DFT results

Task: estimate the r2SCAN result for trigonal V<sub>6</sub>C<sub>5</sub>.
Answer: magnetization M 0.0 μB per atom

Q: What does r2SCAN give for ZrTa<sub>3</sub>C<sub>4</sub> (Pm-3m)?
A: The magnetization M is 0.0 μB per atom.

Q: What does r2SCAN give for L12 Cu<sub>3</sub>Al (Pm-3m)?
A: The magnetization M is 0.0 μB per atom.

Task: estimate the r2SCAN result for CaLa<sub>5</sub>S<sub>8</sub> (I-4).
Answer: magnetization M 0.0 μB per atom

Q: What does r2SCAN give for ZrRhGe (Pnma)?
A: The magnetization M is 0.0 μB per atom.

Task: estimate the r2SCAN result for Hf<sub>3</sub>AlC<sub>2</sub> MAX phase.
Answer: magnetization M 0.0 μB per atom

Q: What does r2SCAN give for Nb10C7 (C2/m)?
A: The magnetization M is 0.0 μB per atom.